Relaxed structures from a DFT study of MgCp2 adsorbed on bare TiN(111), ending in Ti

They can include metastable forms and reference structures, such as a clean host or a free molecule. Learned potentials proposed many of the starting structures, and made any amorphous part.

A slab (C10H10MgN36O12Ti48, net moment 6.7 μB), relaxed in r2SCAN+rVV10 with the first 48 atoms held:
117
Lattice="10.3475 0 0 -5.1737 8.9612 0 0 0 29" pbc="T T F"
O 1.725 0 5
O 6.898 0 5
O -0.862 1.494 5
O 4.311 1.494 5
O 1.725 2.987 5
O 6.898 2.987 5
O -0.862 4.481 5
O 4.311 4.481 5
O -3.449 5.974 5
O 1.725 5.974 5
O -0.862 7.468 5
O 4.311 7.468 5
Ti 3.449 0 5.95
Ti 8.623 0 5.95
Ti 0.862 1.494 5.95
Ti 6.036 1.494 5.95
Ti -1.725 2.987 5.95
Ti 3.449 2.987 5.95
Ti 0.862 4.481 5.95
Ti 6.036 4.481 5.95
Ti -1.725 5.974 5.95
Ti 3.449 5.974 5.95
Ti -4.311 7.468 5.95
Ti 0.862 7.468 5.95
N 0 0 7.17
N 5.174 0 7.17
N 2.587 1.494 7.17
N 7.761 1.494 7.17
N 0 2.987 7.17
N 5.174 2.987 7.17
N -2.587 4.481 7.17
N 2.587 4.481 7.17
N 0 5.974 7.17
N 5.174 5.974 7.17
N -2.587 7.468 7.17
N 2.587 7.468 7.17
Ti 1.725 0 8.389
Ti 6.898 0 8.389
Ti -0.862 1.494 8.389
Ti 4.311 1.494 8.389
Ti 1.725 2.987 8.389
Ti 6.898 2.987 8.389
Ti -0.862 4.481 8.389
Ti 4.311 4.481 8.389
Ti -3.449 5.974 8.389
Ti 1.725 5.974 8.389
Ti -0.862 7.468 8.389
Ti 4.311 7.468 8.389
N 3.45 -0.001 9.623
N 8.629 0 9.634
N 0.853 1.488 9.629
N 6.041 1.493 9.623
N -1.722 2.985 9.621
N 3.452 2.99 9.621
N 0.868 4.48 9.623
N 6.036 4.481 9.622
N -1.729 5.979 9.619
N 3.451 5.98 9.627
N 0.871 7.474 9.625
N 6.03 7.476 9.629
Ti 2.58 1.493 10.847
Ti -0.006 5.974 10.832
Ti 5.172 0.009 10.863
Ti 7.756 1.484 10.868
Ti 0.001 2.989 10.87
Ti 5.181 2.98 10.861
Ti -2.581 4.48 10.853
Ti 2.592 4.489 10.865
Ti 5.171 5.982 10.857
Ti -2.593 7.468 10.872
Ti 2.611 7.469 10.887
Ti 5.165 8.953 10.903
N 1.722 0.004 12.087
N 6.904 0.006 12.1
N -0.86 1.497 12.09
N 4.31 1.489 12.067
N 1.721 2.994 12.065
N 6.904 2.976 12.072
N -0.851 4.486 12.059
N 4.309 4.477 12.068
N -3.441 5.992 12.073
N 1.738 5.969 12.072
N -0.883 7.472 12.058
N 4.316 7.472 12.141
Ti 6.031 4.536 13.138
Ti 0.854 7.44 13.121
Ti 3.447 0.009 13.197
Ti 0.897 1.509 13.201
Ti 3.438 2.958 13.165
Ti 8.607 2.973 13.194
Ti 0.86 4.502 13.206
Ti -1.684 5.955 13.184
Ti 8.594 0.072 13.325
Ti 6.054 1.508 13.285
Ti 3.496 5.961 13.285
Ti 6.028 7.452 13.303
C 7.801 1.72 14.912
C 5.33 5.742 14.876
H 6.065 4.833 15.015
H 8.334 2.737 15.095
H 5.782 2.596 15.413
H -3.369 7.186 15.421
C 6.415 1.705 15.461
C 5.906 6.958 15.506
Mg 2.444 7.337 15.529
C 8.487 0.611 15.643
C 4.057 5.534 15.617
H 3.627 4.537 15.686
H 9.56 0.685 15.807
C 6.382 0.856 16.601
C 5.191 7.229 16.705
C 7.609 0.252 16.77
C 4.12 6.367 16.814
H 5.522 0.735 17.247
H 5.457 8.001 17.414
H 2.744 8.65 17.642
H 3.459 6.272 17.67

A slab (C10H10MgN36O12Ti48, net moment 5.4 μB), relaxed in r2SCAN+rVV10 with the first 48 atoms held:
117
Lattice="10.3475 0 0 -5.1737 8.9612 0 0 0 29" pbc="T T F"
O 1.725 0 5
O 6.898 0 5
O -0.862 1.494 5
O 4.311 1.494 5
O 1.725 2.987 5
O 6.898 2.987 5
O -0.862 4.481 5
O 4.311 4.481 5
O -3.449 5.974 5
O 1.725 5.974 5
O -0.862 7.468 5
O 4.311 7.468 5
Ti 3.449 0 5.95
Ti 8.623 0 5.95
Ti 0.862 1.494 5.95
Ti 6.036 1.494 5.95
Ti -1.725 2.987 5.95
Ti 3.449 2.987 5.95
Ti 0.862 4.481 5.95
Ti 6.036 4.481 5.95
Ti -1.725 5.974 5.95
Ti 3.449 5.974 5.95
Ti -4.311 7.468 5.95
Ti 0.862 7.468 5.95
N 0 0 7.17
N 5.174 0 7.17
N 2.587 1.494 7.17
N 7.761 1.494 7.17
N 0 2.987 7.17
N 5.174 2.987 7.17
N -2.587 4.481 7.17
N 2.587 4.481 7.17
N 0 5.974 7.17
N 5.174 5.974 7.17
N -2.587 7.468 7.17
N 2.587 7.468 7.17
Ti 1.725 0 8.389
Ti 6.898 0 8.389
Ti -0.862 1.494 8.389
Ti 4.311 1.494 8.389
Ti 1.725 2.987 8.389
Ti 6.898 2.987 8.389
Ti -0.862 4.481 8.389
Ti 4.311 4.481 8.389
Ti -3.449 5.974 8.389
Ti 1.725 5.974 8.389
Ti -0.862 7.468 8.389
Ti 4.311 7.468 8.389
N 3.447 0.003 9.628
N 8.623 0.006 9.626
N 0.865 1.498 9.625
N 6.038 1.497 9.627
N -1.722 2.987 9.628
N 3.451 2.99 9.628
N 0.864 4.484 9.627
N 6.039 4.482 9.624
N -1.723 5.977 9.627
N 3.451 5.977 9.629
N -4.306 7.471 9.626
N 0.862 7.471 9.624
Ti 0.006 0.011 10.858
Ti 5.176 0.002 10.867
Ti 2.582 1.497 10.874
Ti 7.763 1.49 10.878
Ti 0.005 2.984 10.874
Ti 5.175 2.99 10.866
Ti -2.586 4.483 10.867
Ti 2.595 4.494 10.874
Ti 0.001 5.976 10.866
Ti 5.182 5.957 10.854
Ti -2.591 7.468 10.879
Ti 2.568 7.466 10.854
N 1.733 0.008 12.087
N 6.89 0.005 12.086
N -0.859 1.505 12.087
N 4.312 1.498 12.079
N 1.726 2.99 12.082
N 6.894 2.999 12.083
N -0.858 4.483 12.079
N 4.319 4.475 12.085
N -3.441 5.969 12.086
N 1.716 5.979 12.085
N -0.85 7.47 12.083
N 4.312 7.468 12.056
Ti 3.482 0.006 13.203
Ti 0.844 1.462 13.223
Ti 6.029 1.516 13.213
Ti -1.736 3.018 13.203
Ti 3.438 2.99 13.199
Ti 0.871 4.473 13.199
Ti 6.03 4.5 13.201
Ti -1.701 5.979 13.213
Ti 3.473 6.015 13.206
Ti 0.882 7.472 13.201
Ti 6.029 7.472 13.242
Ti 3.456 8.957 13.241
C 4.721 6.587 15.043
C 3.343 7.383 15.043
C 5.163 8.944 14.964
C 5.817 7.605 15.283
C 3.676 8.841 15.282
H 0.506 0.878 15.372
H 4.785 5.649 15.608
H 2.498 6.97 15.608
H 8.334 0.495 16.019
H -3.739 7.465 16.02
Mg 4.473 7.75 17.058
H 2.354 6.4 18.735
H 4.8 5.286 18.776
C 4.581 6.339 18.872
C 3.289 6.928 18.851
C 3.441 8.326 19.03
H 7.815 0.089 19.078
H -3.747 7.248 19.144
C 5.531 7.375 19.064
C 4.828 8.604 19.16
H 0.093 0.615 19.332

A slab (C10H10MgN36O12Ti48), relaxed in r2SCAN+rVV10 with the first 48 atoms held:
117
Lattice="10.3475 0 0 -5.1737 8.9612 0 0 0 29" pbc="T T F"
O 1.725 0 5
O 6.898 0 5
O -0.862 1.494 5
O 4.311 1.494 5
O 1.725 2.987 5
O 6.898 2.987 5
O -0.862 4.481 5
O 4.311 4.481 5
O -3.449 5.974 5
O 1.725 5.974 5
O -0.862 7.468 5
O 4.311 7.468 5
Ti 3.449 0 5.95
Ti 8.623 0 5.95
Ti 0.862 1.494 5.95
Ti 6.036 1.494 5.95
Ti -1.725 2.987 5.95
Ti 3.449 2.987 5.95
Ti 0.862 4.481 5.95
Ti 6.036 4.481 5.95
Ti -1.725 5.974 5.95
Ti 3.449 5.974 5.95
Ti -4.311 7.468 5.95
Ti 0.862 7.468 5.95
N 0 0 7.17
N 5.174 0 7.17
N 2.587 1.494 7.17
N 7.761 1.494 7.17
N 0 2.987 7.17
N 5.174 2.987 7.17
N -2.587 4.481 7.17
N 2.587 4.481 7.17
N 0 5.974 7.17
N 5.174 5.974 7.17
N -2.587 7.468 7.17
N 2.587 7.468 7.17
Ti 1.725 0 8.389
Ti 6.898 0 8.389
Ti -0.862 1.494 8.389
Ti 4.311 1.494 8.389
Ti 1.725 2.987 8.389
Ti 6.898 2.987 8.389
Ti -0.862 4.481 8.389
Ti 4.311 4.481 8.389
Ti -3.449 5.974 8.389
Ti 1.725 5.974 8.389
Ti -0.862 7.468 8.389
Ti 4.311 7.468 8.389
N 3.444 0.005 9.63
N 0.859 1.494 9.635
N 6.043 1.487 9.613
N -1.713 2.99 9.625
N 3.441 2.99 9.619
N 0.858 4.485 9.633
N 6.044 4.492 9.611
N -1.719 5.99 9.63
N 3.445 5.976 9.629
N -4.311 7.478 9.638
N 0.863 7.462 9.638
N 3.454 8.952 9.631
Ti 5.176 2.989 10.821
Ti -2.562 4.49 10.848
Ti 5.166 5.979 10.844
Ti -0.009 8.956 10.845
Ti 10.331 0.001 10.886
Ti 2.575 1.488 10.874
Ti 7.786 1.486 10.854
Ti 0.013 2.989 10.886
Ti 2.575 4.489 10.871
Ti -0.016 5.975 10.885
Ti -2.594 7.487 10.877
Ti 2.581 7.451 10.877
N 4.291 1.512 12.041
N 6.94 2.992 12.017
N 4.289 4.47 12.039
N -3.441 5.993 12.037
N 1.732 8.951 12.037
N 1.73 0.021 12.109
N -0.863 1.501 12.114
N 1.729 2.991 12.093
N -0.864 4.484 12.113
N 1.729 5.964 12.109
N -0.862 7.486 12.118
N 4.312 7.461 12.118
Ti 6.029 1.518 13.087
Ti 6.026 4.475 13.086
Ti 0.86 1.478 13.217
Ti -1.723 2.998 13.183
Ti 3.451 2.995 13.162
Ti 0.857 4.513 13.214
Ti 3.549 0.019 13.258
Ti 8.58 0.013 13.289
Ti -1.766 5.984 13.288
Ti 3.549 5.971 13.253
Ti -4.274 7.46 13.28
Ti 0.905 7.495 13.283
H 0.01 0.022 14.229
H 0.011 5.966 14.228
H 2.668 7.375 14.186
H -2.509 7.575 14.19
C 5.428 0.201 14.751
C 6.869 0.626 14.83
C 6.876 5.347 14.827
C 5.436 5.783 14.753
Mg 5.803 3.001 15.634
C 4.898 0.393 16.068
C 4.915 5.608 16.075
C 7.103 1.013 16.183
C 7.117 4.973 16.182
H 3.878 0.181 16.368
H 3.9 5.833 16.381
H 8.067 1.29 16.592
H -2.265 4.695 16.588
C 5.898 0.879 16.927
C 5.918 5.123 16.932
H 5.782 1.068 17.988
H 5.807 4.943 17.995

A slab (C10H10MgN36O12Ti48, net moment 0.7 μB), relaxed in r2SCAN+rVV10 with the first 48 atoms held:
117
Lattice="10.3475 0 0 -5.1737 8.9612 0 0 0 29" pbc="T T F"
O 1.725 0 5
O 6.898 0 5
O -0.862 1.494 5
O 4.311 1.494 5
O 1.725 2.987 5
O 6.898 2.987 5
O -0.862 4.481 5
O 4.311 4.481 5
O -3.449 5.974 5
O 1.725 5.974 5
O -0.862 7.468 5
O 4.311 7.468 5
Ti 3.449 0 5.95
Ti 8.623 0 5.95
Ti 0.862 1.494 5.95
Ti 6.036 1.494 5.95
Ti -1.725 2.987 5.95
Ti 3.449 2.987 5.95
Ti 0.862 4.481 5.95
Ti 6.036 4.481 5.95
Ti -1.725 5.974 5.95
Ti 3.449 5.974 5.95
Ti -4.311 7.468 5.95
Ti 0.862 7.468 5.95
N 0 0 7.17
N 5.174 0 7.17
N 2.587 1.494 7.17
N 7.761 1.494 7.17
N 0 2.987 7.17
N 5.174 2.987 7.17
N -2.587 4.481 7.17
N 2.587 4.481 7.17
N 0 5.974 7.17
N 5.174 5.974 7.17
N -2.587 7.468 7.17
N 2.587 7.468 7.17
Ti 1.725 0 8.389
Ti 6.898 0 8.389
Ti -0.862 1.494 8.389
Ti 4.311 1.494 8.389
Ti 1.725 2.987 8.389
Ti 6.898 2.987 8.389
Ti -0.862 4.481 8.389
Ti 4.311 4.481 8.389
Ti -3.449 5.974 8.389
Ti 1.725 5.974 8.389
Ti -0.862 7.468 8.389
Ti 4.311 7.468 8.389
N 3.453 -0.001 9.636
N 0.865 1.482 9.62
N 6.028 1.499 9.627
N 3.442 2.991 9.62
N 8.616 2.989 9.61
N 0.862 4.496 9.618
N 6.029 4.49 9.631
N -1.728 5.985 9.632
N 3.455 5.974 9.636
N -4.3 7.455 9.636
N 0.87 7.479 9.628
N 3.459 8.953 9.627
Ti 7.743 1.466 10.811
Ti 0.009 2.987 10.819
Ti 7.737 4.494 10.83
Ti 5.185 0.012 10.886
Ti 2.568 1.488 10.851
Ti 5.168 2.992 10.855
Ti 2.565 4.493 10.867
Ti -0.009 5.995 10.865
Ti 5.17 5.964 10.885
Ti -2.575 7.48 10.893
Ti 2.593 7.455 10.869
Ti -5.156 8.937 10.879
N 9.499 1.46 11.997
N -0.854 4.528 12.004
N 1.74 0.005 12.105
N 6.904 0.007 12.104
N 4.327 1.488 12.082
N 1.682 2.994 12.062
N 6.896 3.008 12.072
N 4.32 4.48 12.085
N 1.705 5.986 12.101
N 6.904 5.961 12.14
N -0.861 7.477 12.115
N 4.308 7.454 12.129
Ti -1.622 2.996 13.076
Ti 3.427 2.969 13.086
Ti 3.481 0.025 13.22
Ti 8.604 0.081 13.195
Ti 0.829 1.512 13.211
Ti 0.822 4.48 13.217
Ti 3.479 5.956 13.235
Ti 0.862 7.471 13.196
Ti 6.116 1.591 13.296
Ti -1.715 5.917 13.259
Ti -4.302 7.469 13.274
Ti 6.011 4.446 13.387
C 7.995 1.765 14.84
C -0.909 2.283 14.917
C -0.983 3.79 14.947
C 7.902 4.188 14.889
C 4.891 6.149 15.027
H 3.84 6.686 14.997
C 7.045 2.928 15.117
H -4.398 8.178 15.136
H 7.813 0.85 15.422
C 5.994 7.075 15.395
Mg 4.672 2.9 15.488
H -2.702 5.035 15.54
H -0.191 1.788 15.575
H -0.285 4.332 15.588
C 4.916 5.147 16.132
H 6.694 2.923 16.178
H 3.937 4.786 16.459
C -3.812 6.692 16.649
C 5.882 5.56 17.097
H -2.994 7.202 17.142
H 6.096 5.041 18.024

A slab (C10H10MgN36O12Ti48), relaxed in rev-vdW-DF2 with the first 48 atoms held:
117
Lattice="10.362 0 0 -5.181 8.9737 0 0 0 29.0406" pbc="T T F"
O 1.727 0 5.007
O 6.908 0 5.007
O -0.863 1.496 5.007
O 4.317 1.496 5.007
O 1.727 2.991 5.007
O 6.908 2.991 5.007
O -0.863 4.487 5.007
O 4.317 4.487 5.007
O -3.454 5.982 5.007
O 1.727 5.982 5.007
O -0.863 7.479 5.007
O 4.317 7.479 5.007
Ti 3.454 0 5.958
Ti 8.635 0 5.958
Ti 0.863 1.496 5.958
Ti 6.045 1.496 5.958
Ti -1.727 2.991 5.958
Ti 3.454 2.991 5.958
Ti 0.863 4.487 5.958
Ti 6.045 4.487 5.958
Ti -1.727 5.982 5.958
Ti 3.454 5.982 5.958
Ti -4.317 7.479 5.958
Ti 0.863 7.479 5.958
N 0 0 7.18
N 5.181 0 7.18
N 2.591 1.496 7.18
N 7.772 1.496 7.18
N 0 2.991 7.18
N 5.181 2.991 7.18
N -2.591 4.487 7.18
N 2.591 4.487 7.18
N 0 5.982 7.18
N 5.181 5.982 7.18
N -2.591 7.479 7.18
N 2.591 7.479 7.18
Ti 1.727 0 8.401
Ti 6.908 0 8.401
Ti -0.863 1.496 8.401
Ti 4.317 1.496 8.401
Ti 1.727 2.991 8.401
Ti 6.908 2.991 8.401
Ti -0.863 4.487 8.401
Ti 4.317 4.487 8.401
Ti -3.454 5.982 8.401
Ti 1.727 5.982 8.401
Ti -0.863 7.479 8.401
Ti 4.317 7.479 8.401
N 0.866 1.483 9.634
N 6.036 1.5 9.641
N 3.447 2.994 9.635
N 8.628 2.994 9.624
N 0.864 4.502 9.632
N 6.037 4.494 9.645
N -1.729 5.994 9.644
N 3.46 5.982 9.649
N -4.307 7.465 9.649
N 0.872 7.49 9.641
N 3.464 8.965 9.64
N -1.724 8.972 9.65
Ti 7.756 1.472 10.826
Ti 0.009 2.991 10.833
Ti 7.75 4.501 10.846
Ti 5.19 0.008 10.899
Ti 2.572 1.489 10.865
Ti 5.173 2.995 10.873
Ti 2.573 4.497 10.88
Ti -0.004 6.007 10.876
Ti 5.179 5.971 10.897
Ti -2.581 7.488 10.91
Ti 2.597 7.466 10.887
Ti -5.163 8.949 10.89
N 9.514 1.464 12.018
N -0.851 4.531 12.021
N 1.74 0.002 12.133
N 6.91 0.008 12.124
N 4.336 1.49 12.11
N 1.683 2.996 12.089
N 6.903 3.011 12.088
N 4.328 4.484 12.114
N 1.709 5.992 12.128
N -0.864 7.484 12.144
N 6.914 5.968 12.157
N 4.316 7.467 12.151
Ti -1.636 3 13.094
Ti 3.429 2.97 13.11
Ti 3.484 0.026 13.232
Ti 8.611 0.082 13.208
Ti 0.826 1.511 13.22
Ti 0.822 4.483 13.223
Ti 3.484 5.963 13.241
Ti 0.864 7.483 13.212
Ti 6.132 1.591 13.306
Ti -1.72 5.913 13.262
Ti 6.049 7.466 13.278
Ti 6.038 4.455 13.383
C 8.017 1.777 14.869
C 7.919 4.199 14.92
C -0.909 2.302 14.955
C -0.986 3.798 14.985
H 3.821 6.7 15.025
C 7.058 2.94 15.141
C 4.871 6.158 15.077
H -4.384 8.177 15.16
H 7.832 0.843 15.436
C 5.981 7.075 15.44
Mg 4.667 2.863 15.519
H -0.159 1.785 15.575
H -0.261 4.369 15.585
H -2.708 5.065 15.557
H 6.694 2.933 16.207
C 4.872 5.17 16.193
H 3.898 4.774 16.508
C -3.825 6.681 16.685
C 5.857 5.554 17.146
H -2.993 7.183 17.178
H 6.063 5.035 18.083

A slab (C10H10MgN36O12Ti48), relaxed in vdW-DF2 with the first 48 atoms held:
117
Lattice="10.6041 0 0 -5.3021 9.1834 0 0 0 29.7192" pbc="T T F"
O 1.768 0 5.124
O 7.069 0 5.124
O -0.883 1.531 5.124
O 4.418 1.531 5.124
O 1.768 3.061 5.124
O 7.069 3.061 5.124
O -0.883 4.592 5.124
O 4.418 4.592 5.124
O -3.535 6.122 5.124
O 1.768 6.122 5.124
O -0.883 7.653 5.124
O 4.418 7.653 5.124
Ti 3.534 0 6.098
Ti 8.837 0 6.098
Ti 0.883 1.531 6.098
Ti 6.186 1.531 6.098
Ti -1.768 3.061 6.098
Ti 3.534 3.061 6.098
Ti 0.883 4.592 6.098
Ti 6.186 4.592 6.098
Ti -1.768 6.122 6.098
Ti 3.534 6.122 6.098
Ti -4.418 7.653 6.098
Ti 0.883 7.653 6.098
N 0 0 7.348
N 5.302 0 7.348
N 2.651 1.531 7.348
N 7.953 1.531 7.348
N 0 3.061 7.348
N 5.302 3.061 7.348
N -2.651 4.592 7.348
N 2.651 4.592 7.348
N 0 6.122 7.348
N 5.302 6.122 7.348
N -2.651 7.653 7.348
N 2.651 7.653 7.348
Ti 1.768 0 8.597
Ti 7.069 0 8.597
Ti -0.883 1.531 8.597
Ti 4.418 1.531 8.597
Ti 1.768 3.061 8.597
Ti 7.069 3.061 8.597
Ti -0.883 4.592 8.597
Ti 4.418 4.592 8.597
Ti -3.535 6.122 8.597
Ti 1.768 6.122 8.597
Ti -0.883 7.653 8.597
Ti 4.418 7.653 8.597
N 8.838 0 9.862
N 0.881 1.524 9.855
N 6.178 1.535 9.859
N -1.77 3.066 9.854
N 3.528 3.064 9.854
N 0.891 4.594 9.856
N 6.18 4.601 9.873
N -1.765 6.124 9.863
N 3.545 6.126 9.875
N 6.186 7.645 9.877
N 0.891 7.658 9.864
N -1.769 9.176 9.86
Ti 5.308 0.006 11.13
Ti 2.642 1.527 11.1
Ti 7.931 1.529 11.098
Ti -0.005 3.058 11.105
Ti 5.272 3.071 11.119
Ti 2.665 4.601 11.136
Ti 7.941 4.609 11.107
Ti -0.002 6.125 11.127
Ti -2.648 7.642 11.141
Ti 2.665 7.65 11.132
Ti 5.298 9.165 11.148
Ti 5.308 6.12 11.182
N -0.872 1.513 12.33
N 7.08 3.059 12.348
N 1.767 0.009 12.379
N 7.064 0.005 12.398
N 4.414 1.529 12.366
N 1.768 3.064 12.358
N -0.869 4.612 12.357
N 4.418 4.601 12.448
N 1.747 6.125 12.384
N -0.885 7.641 12.395
N 7.067 6.125 12.463
N 4.414 7.656 12.477
Ti 3.547 0.001 13.488
Ti 8.796 0.111 13.506
Ti 0.894 1.552 13.52
Ti -1.678 3.049 13.517
Ti 3.512 3.038 13.486
Ti 0.895 4.575 13.528
Ti -1.757 6.074 13.534
Ti 0.867 7.645 13.501
Ti 6.191 1.592 13.592
Ti 6.235 4.47 13.556
Ti 3.502 6.122 13.559
Ti -4.399 7.71 13.6
C 7.835 1.818 15.338
C 7.886 4.24 15.315
C 6.892 3.05 15.362
H 3.377 6.732 15.57
H 5.404 8.444 15.629
C 9.201 2.291 15.682
C -1.376 3.72 15.677
Mg 2.847 1.451 15.847
H 7.59 5.157 15.829
C 4.423 6.402 15.769
H 7.498 0.926 15.871
C 5.476 7.4 15.952
H -0.597 4.321 16.13
H -0.659 1.673 16.166
H 6.189 3.078 16.195
C 4.667 5.385 16.754
H 4.036 4.522 16.913
C 6.321 6.953 16.988
H -3.396 7.461 17.341
C 5.822 5.716 17.473
H 6.276 5.119 18.252

A slab (C10H10MgN36O12Ti48), relaxed in rev-vdW-DF2 with the first 48 atoms held:
117
Lattice="10.362 0 0 -5.181 8.9737 0 0 0 29.0406" pbc="T T F"
O 1.727 0 5.007
O 6.908 0 5.007
O -0.863 1.496 5.007
O 4.317 1.496 5.007
O 1.727 2.991 5.007
O 6.908 2.991 5.007
O -0.863 4.487 5.007
O 4.317 4.487 5.007
O -3.454 5.982 5.007
O 1.727 5.982 5.007
O -0.863 7.479 5.007
O 4.317 7.479 5.007
Ti 3.454 0 5.958
Ti 8.635 0 5.958
Ti 0.863 1.496 5.958
Ti 6.045 1.496 5.958
Ti -1.727 2.991 5.958
Ti 3.454 2.991 5.958
Ti 0.863 4.487 5.958
Ti 6.045 4.487 5.958
Ti -1.727 5.982 5.958
Ti 3.454 5.982 5.958
Ti -4.317 7.479 5.958
Ti 0.863 7.479 5.958
N 0 0 7.18
N 5.181 0 7.18
N 2.591 1.496 7.18
N 7.772 1.496 7.18
N 0 2.991 7.18
N 5.181 2.991 7.18
N -2.591 4.487 7.18
N 2.591 4.487 7.18
N 0 5.982 7.18
N 5.181 5.982 7.18
N -2.591 7.479 7.18
N 2.591 7.479 7.18
Ti 1.727 0 8.401
Ti 6.908 0 8.401
Ti -0.863 1.496 8.401
Ti 4.317 1.496 8.401
Ti 1.727 2.991 8.401
Ti 6.908 2.991 8.401
Ti -0.863 4.487 8.401
Ti 4.317 4.487 8.401
Ti -3.454 5.982 8.401
Ti 1.727 5.982 8.401
Ti -0.863 7.479 8.401
Ti 4.317 7.479 8.401
N 3.448 0.006 9.644
N 0.859 1.496 9.649
N 6.052 1.489 9.627
N -1.715 2.994 9.639
N 3.445 2.994 9.633
N 0.858 4.491 9.647
N 6.053 4.498 9.625
N -1.722 5.998 9.643
N 3.449 5.983 9.643
N 3.458 8.963 9.644
N -4.317 7.488 9.651
N 0.865 7.472 9.651
Ti 5.183 2.993 10.835
Ti 10.347 0.001 10.898
Ti 2.577 1.493 10.886
Ti 7.797 1.487 10.866
Ti 0.011 2.993 10.9
Ti -2.565 4.497 10.861
Ti 2.576 4.492 10.883
Ti -0.015 5.984 10.897
Ti 5.174 5.987 10.855
Ti -2.596 7.499 10.893
Ti 2.587 7.46 10.892
Ti -0.008 8.969 10.856
N 6.946 2.995 12.041
N 1.736 0.023 12.133
N -0.867 1.504 12.14
N 4.295 1.516 12.06
N 1.73 2.995 12.122
N -0.868 4.488 12.139
N 4.293 4.473 12.058
N -3.447 6.001 12.055
N 1.735 5.969 12.133
N -0.862 7.493 12.135
N 4.318 7.474 12.135
N 1.734 8.962 12.055
Ti 6.036 1.509 13.103
Ti 6.033 4.488 13.103
Ti 0.855 1.475 13.226
Ti 3.462 2.998 13.176
Ti 8.622 3 13.201
Ti 0.853 4.522 13.224
Ti 3.561 0.009 13.267
Ti 8.59 0.01 13.301
Ti -1.771 5.991 13.3
Ti 3.562 5.986 13.264
Ti -4.284 7.471 13.29
Ti 0.902 7.503 13.294
H 2.667 7.385 14.214
H -2.517 7.582 14.217
H 0.007 0.022 14.257
H 0.008 5.973 14.256
C 5.437 0.189 14.77
C 6.885 5.341 14.85
C 5.447 5.803 14.771
C 6.876 0.633 14.852
Mg 5.772 2.999 15.648
C 4.906 0.35 16.094
C 4.925 5.662 16.1
C 7.109 1.006 16.213
C 7.12 4.98 16.213
H 3.885 0.111 16.398
H 3.909 5.917 16.407
H 8.076 1.292 16.629
H -2.276 4.686 16.626
C 5.904 0.844 16.96
C 5.922 5.163 16.964
H 5.785 1.019 18.03
H 5.807 4.996 18.037

A slab (C10H10MgN36O12Ti48), relaxed in vdW-DF2 with the first 48 atoms held:
117
Lattice="10.6041 0 0 -5.3021 9.1834 0 0 0 29.7192" pbc="T T F"
O 1.768 0 5.124
O 7.069 0 5.124
O -0.883 1.531 5.124
O 4.418 1.531 5.124
O 1.768 3.061 5.124
O 7.069 3.061 5.124
O -0.883 4.592 5.124
O 4.418 4.592 5.124
O -3.535 6.122 5.124
O 1.768 6.122 5.124
O -0.883 7.653 5.124
O 4.418 7.653 5.124
Ti 3.534 0 6.098
Ti 8.837 0 6.098
Ti 0.883 1.531 6.098
Ti 6.186 1.531 6.098
Ti -1.768 3.061 6.098
Ti 3.534 3.061 6.098
Ti 0.883 4.592 6.098
Ti 6.186 4.592 6.098
Ti -1.768 6.122 6.098
Ti 3.534 6.122 6.098
Ti -4.418 7.653 6.098
Ti 0.883 7.653 6.098
N 0 0 7.348
N 5.302 0 7.348
N 2.651 1.531 7.348
N 7.953 1.531 7.348
N 0 3.061 7.348
N 5.302 3.061 7.348
N -2.651 4.592 7.348
N 2.651 4.592 7.348
N 0 6.122 7.348
N 5.302 6.122 7.348
N -2.651 7.653 7.348
N 2.651 7.653 7.348
Ti 1.768 0 8.597
Ti 7.069 0 8.597
Ti -0.883 1.531 8.597
Ti 4.418 1.531 8.597
Ti 1.768 3.061 8.597
Ti 7.069 3.061 8.597
Ti -0.883 4.592 8.597
Ti 4.418 4.592 8.597
Ti -3.535 6.122 8.597
Ti 1.768 6.122 8.597
Ti -0.883 7.653 8.597
Ti 4.418 7.653 8.597
N 6.19 1.523 9.85
N 6.192 4.604 9.849
N 3.532 0.004 9.866
N 0.88 1.532 9.869
N -1.76 3.064 9.861
N 3.527 3.065 9.853
N 0.879 4.596 9.868
N -1.765 6.133 9.867
N 3.532 6.124 9.865
N 0.884 7.646 9.872
N -4.417 7.663 9.872
N 3.537 9.176 9.868
Ti 10.586 0.005 11.146
Ti 2.641 1.524 11.138
Ti 7.971 1.522 11.117
Ti 0.012 3.064 11.146
Ti 5.306 3.066 11.088
Ti -2.632 4.602 11.117
Ti 2.636 4.604 11.137
Ti -0.022 6.121 11.15
Ti 5.295 6.129 11.111
Ti 2.648 7.638 11.143
Ti -2.653 7.67 11.143
Ti -0.008 9.177 11.112
N 4.39 1.553 12.343
N 7.098 3.067 12.345
N 4.387 4.578 12.342
N -3.528 6.145 12.347
N 1.775 9.167 12.343
N 1.784 0.034 12.406
N -0.887 1.542 12.414
N 1.769 3.066 12.396
N -0.889 4.59 12.416
N 1.779 6.099 12.408
N 4.42 7.648 12.411
N -0.884 7.665 12.417
Ti 6.168 1.537 13.409
Ti 6.166 4.604 13.428
Ti 0.88 1.521 13.531
Ti -1.76 3.066 13.492
Ti 3.534 3.067 13.486
Ti 0.875 4.619 13.532
Ti 3.637 0.013 13.58
Ti 8.806 0.016 13.604
Ti -1.803 6.13 13.613
Ti 3.648 6.125 13.581
Ti 0.915 7.646 13.579
Ti -4.389 7.681 13.574
H 0.003 0.035 14.54
H 0.004 6.105 14.546
H 2.719 7.568 14.505
H -2.584 7.751 14.52
C 5.719 0.165 15.11
C 5.629 6.014 15.093
C 7.09 0.867 15.197
C 6.982 5.29 15.23
Mg 5.845 3.061 15.957
C 5.16 6.177 16.435
C 5.256 0.087 16.459
C 7.299 1.147 16.582
C 7.171 5.072 16.63
H 4.24 6.675 16.714
H -0.977 8.814 16.771
H 8.213 1.547 17.005
H -2.529 4.68 17.081
C 6.179 0.691 17.342
C 6.061 5.602 17.353
H 6.077 0.756 18.417
H 5.944 5.586 18.429
